First-principles data

* BP (F-43m) with Te on 3.12% of the P sites (1.3×10²¹ cm⁻³), periodic array of neutral dopants, at the undoped r2SCAN lattice, no spin-orbit coupling: TASK on r2SCAN geometries (remark: the same calculation in HSE06 missed its lab check) theoretical doping-induced change in the separation of the host-like conduction and valence band edges -0.057 eV
* uncovered (111) face of copper, C atom (bonded to N and 3 C) of intact adsorbed tBuNHNH2, adsorption density 1.14 nm⁻²: r2SCAN+rVV10 d(C–N) 1.50 angstrom, min. C-C bond distance 1.52 angstrom, longest C–C bond 1.53 angstrom, z coordinate relative to the highest non-hydrogen atom of the slab without adsorbate 3.4 angstrom
* monoclinic arsenic(III) selenide, iodine replacing selenium, 4e position, CN = 2 (As), average neighbour distance 2.43 Å: r2SCAN+rVV10 number of unpaired spins in charge state +1 0.0, number of unpaired spins in charge state 0 1, local magnetic moment on the I atom in charge state 0, within its PAW sphere 0.06 Bohr magnetons
* non-crystalline In–Ga–Zn oxide with [In]:[Ga]:[Zn] = 5:1:3, Ga atom (bonded to 5 O; 2.32 Å from the defect) at interstitial H (charge -1; as a hydroxyl; nearest metals Ga at 2.3 Å, Zn at 2.4 Å, In at 2.7 Å, Zn at 2.8 Å and In at 2.9 Å): LAK on r2SCAN geometries (remark: such values missed their lab check; a learned potential made the glass; it may ionize in a larger cell; metals trap two of the electrons, and in HSE06 such forms are almost never as stable as charge +1; includes a lasting rearrangement of the glass) gallium-71 quadrupolar coupling C_Q -18.7 MHz
* clean Si(111)-2×2 adatom model, reaction Si3H8(g) → SiH(SiH3)2* + H* (dissociative adsorption; SiH(SiH3)2 goes to the Si adatom and H to the Si rest atom) at an adatom and the nearest rest atom (bare Si and bare Si), slab area 1.54 nm² per cell: RPBE//r2SCAN+rVV10 (remark: not checked against measurements) ΔE_ads of the pre-reaction complex (negative when bound) 0.23 eV, relative energy of the product (non-interacting reactants taken as zero) -1.41 eV
* Nb replacing Hf near the interface of an amorphous HfO2 layer on amorphous SiO2, 0.2 Å into the amorphous HfO2 from interface 2, at a site bonded to 7 O, Fermi level at the VBM of amorphous HfO2, against bcc Nb and hcp Hf: HISS (remark: one site in one model; not converged with the cell's size; a hybrid's energy for a metal is a doubtful reference; not checked against measurements) defect formation energy E_f for q = -1 7.76 eV, defect formation energy E_f for q = -2 13.03 eV
* dissociation of adsorbed (CH3)2NNH2 into adsorbed CH3N(CH2)NH2 and H on F-precovered Mo(110) (10.7 F atoms per nm²), cell cross-section 1.12 nm^2: harmonic transition-state theory on r2SCAN+rVV10//rev-vdW-DF2 (remark: the same calculation in rev-vdW-DF2 missed its lab check on clean surfaces' barriers; the layer has a lower arrangement that the search missed; the barrier may be too high, as the path starts above the reactants' lowest state; the layer rearranges into a higher form than its reference, and a lower one may exist; any barrier to entering the layer is left out; may be too fast, as any rise to the separated fragments isn't counted) log10 γ (reaction probability per gas-phase collision with the surface, no blocking by the layer, 300 °C) 0.0
* beta-Ga2O3 [C2/m], Fe on Ga's site next to Mg on Ga's site, charge 0, spin 2, on the Ga site with 6 O at a mean 2.00 Å and the Ga site with 6 O at a mean 2.00 Å, about C1 symmetry, nucleus: O with 1 Fe at 1.79 Å, 1 Ga at 1.88 Å and 1 Mg at 2.13 Å, 1.79 Å from the atom with the most spin: HSE06 oxygen-17 hyperfine interaction tensor eigenvalue closest to zero 4.47 MHz, ¹⁷O principal hyperfine coupling constant (middle by magnitude) -10.7 MHz, ¹⁷O principal hyperfine coupling constant (largest in magnitude) -17.3 MHz, core-polarization contribution to the ¹⁷O isotropic hyperfine coupling constant 1.80 MHz